First-principles data

Task: estimate the hybrid DFT (HSE06) result for Pb3GeTe8 (P422, tetragonal).
Answer: E_form -0.16 eV per atom

Task: estimate the PET-OMat-S (machine-learned potential) result for intermetallic Ca2RhNi2 (Immm, orthorhombic).
Answer: E_form -0.26 eV per atom

Task: estimate the hybrid DFT (HSE06) result for intermetallic RhPb2 (I4/mcm, tetragonal).
Answer: E_form -0.20 eV per atom

Task: estimate the DFT (LDA) result for ordered Hf0.5Ti0.5Se2 (P2/m, monoclinic).
Answer: E_form -1.22 eV per atom

Q: What does vdW-DF2 give for CsVSSe2 (P-1)?
A: The E_form is -1.06 eV per atom.

Q: What does PET-MAD-S 1.6 (machine-learned potential) give for MgCdGe2P4 (I-4, tetragonal)?
A: The E_form is -0.28 eV per atom.

Q: What does r2SCAN+D3(BJ)-ATM give for Mg2ScWS3O3 (P1, triclinic)?
A: The E_form is -2.04 eV per atom.

Q: What does DFT (r2SCAN) give for scandium zirconium fluoride (ScZrF6) (Fm-3m, cubic)?
A: The E_form is -3.92 eV per atom.

Q: What does hybrid DFT (HSE06) give for potassium sodium telluride (KNaTe) (P-62m, hexagonal)?
A: The E_form is -1.11 eV per atom.

Task: estimate the DFT (LDA) result for thortveitite-type Sc2Ge2O7 (C2/m).
Answer: E_form -2.88 eV per atom

Q: What does BEEF-vdW give for Cs2HgBr (Cmcm)?
A: The E_form is -1.09 eV per atom.

Task: estimate the HSE06+D3(BJ) result for vanadium tungsten oxide (VWO5) (P4/n, tetragonal).
Answer: E_form -2.24 eV per atom